Calculated properties

An O atom (neighbours Ga at 1.89 Å (which has 4 O), Zn at 1.99 Å (4 O), Zn at 2.02 Å (4 O), Ga at 2.08 Å (5 O)) in melt-quenched amorphous InGaZnO4 (quench rate 270 K/ps) (quenched sample no. 8, free of defects) was studied in HSE06 ΔSCF on r2SCAN geometries (remark: not checked against measurements; a learned potential made the glass), where its core-level O 1s binding-energy shift (relative to its element's mean in the defect-free film) equals 0.40 eV.